Computed values

r²SCAN+rVV10 predicts that Ba₃H₄Cl (R3) (remark: the magnetic order is undecided) has a magnetic moment per atom of 0.11 μB per atom.
DFT-r2SCAN predicts that Sc₄Co₇Ge₆ (Im3̄m) has a magnetic moment per atom of 0.00 μB per atom.